Calculated properties

Measurements on Mn2P2O7 (C2/m) find a density of 3.707 g/cm³. DFT-r2SCAN gives thortveitite-type Mn2P2O7 [C2/m] a density of 3.74 g/cm³ and a cohesive energy of 5.35 eV/atom.

DFT-r2SCAN predicts that AsIrMn [P2_1/m] has a density of 11.21 g/cm³, an energy above competing phases of 208 meV/atom, a cohesive energy of 4.69 eV/atom and a states at Fermi level of 0.41 per eV per atom.

DFT-r2SCAN gives AgBaF6 [C2/m] a density of 5.00 g/cm³, an energy above competing phases of -43 meV/atom and a cohesive energy of 3.53 eV/atom.

DFT-r2SCAN gives Fe2MnSb [Cmcm] a density of 8.11 g/cm³, an energy above competing phases of 156 meV/atom, a cohesive energy of 3.74 eV/atom and a states at Fermi level of 0.57 per eV per atom.

DFT-r2SCAN predicts that KP2Pt2Sr [P-6m2] has a density of 6.98 g/cm³, an energy above competing phases of 81 meV/atom, a cohesive energy of 4.39 eV/atom and a states at Fermi level of 0.75 per eV per atom.

DFT-r2SCAN gives AsNiSbSn [P-1] a density of 7.13 g/cm³, an energy above competing phases of 25 meV/atom, a cohesive energy of 3.48 eV/atom and a states at Fermi level of 0.30 per eV per atom.

DFT-r2SCAN gives Mn5Co7B6 [Pmm2] a density of 7.53 g/cm³, an energy above competing phases of 20 meV/atom, a cohesive energy of 5.12 eV/atom and a states at Fermi level of 0.40 per eV per atom.

DFT-r2SCAN predicts that Li7O2F3 [P3m1] has a density of 2.14 g/cm³, an energy above competing phases of 44 meV/atom and a cohesive energy of 4.15 eV/atom.

DFT-r2SCAN gives AsB4P3 [P3m1] a density of 3.61 g/cm³, an energy above competing phases of 24 meV/atom and a cohesive energy of 5.10 eV/atom.

DFT-PBE predicts that KTe2Tl [I4/mcm] has a density of 5.62 g/cm³, an energy above competing phases of 46 meV/atom and a cohesive energy of 2.45 eV/atom.

DFT-r2SCAN gives Ga2KPt4 [I4/mcm] a density of 12.31 g/cm³, a cohesive energy of 4.57 eV/atom and a states at Fermi level of 0.49 per eV per atom.

DFT-r2SCAN predicts that Be2CN2Ti2 [R-3m] has a density of 4.35 g/cm³, an energy above competing phases of 70 meV/atom, a cohesive energy of 6.11 eV/atom and a states at Fermi level of 0.25 per eV per atom.

r2SCAN+D4 gives ArAs2 [P-3m1] a density of 3.43 g/cm³ and an energy above competing phases of 26 meV/atom.

r2SCAN+U predicts that AgNiO2 [P2_1/c] has a density of 7.20 g/cm³, an energy above competing phases of -28 meV/atom and a states at Fermi level of 0.23 per eV per atom.

r2SCAN+rVV10 predicts that TaW2As [P4/nmm] has a density of 15.77 g/cm³, a cohesive energy of 7.26 eV/atom and a states at Fermi level of 0.316 per eV per atom.

DFT-PBE predicts that HfPdSb [F-43m] has a density of 10.32 g/cm³, a cohesive energy of 4.79 eV/atom and a states at Fermi level of 0.59 per eV per atom.

DFT-r2SCAN gives Lu4O5S [C2/m] a density of 9.55 g/cm³ and a cohesive energy of 7.04 eV/atom.

DFT-r2SCAN gives La2Pt [R-3m] a density of 7.80 g/cm³, an energy above competing phases of 64 meV/atom, a cohesive energy of 5.37 eV/atom and a states at Fermi level of 1.19 per eV per atom.

DFT-r2SCAN gives CrHfNaTe4 [Cm] a density of 5.77 g/cm³, an energy above competing phases of 15 meV/atom and a cohesive energy of 3.70 eV/atom.

r2SCAN+U gives CoF6Ra2 [I4/mmm] a density of 7.20 g/cm³ and an energy above competing phases of -8 meV/atom.

r2SCAN+U gives Ag3As2FeO8 [C2/m] a density of 6.08 g/cm³ and an energy above competing phases of 5 meV/atom.

In the lab, Cl2Sn (Pnma) shows a density of 3.951 g/cm³ and a cohesive energy of 870.6 kJ/mol (enthalpy of atomisation at 298.15 K). r2SCAN+rVV10 gives Cl2Sn [Amm2] a density of 4.07 g/cm³, an energy above competing phases of 20 meV/atom and a cohesive energy of 3.23 eV/atom.

DFT (LDA) gives ZrCoAs [Pnma] a density of 8.66 g/cm³ and a states at Fermi level of 0.15 per eV per atom.

DFT-r2SCAN predicts that CrLa2O6Ru [P2_1/c] has a density of 7.18 g/cm³ and a cohesive energy of 6.25 eV/atom.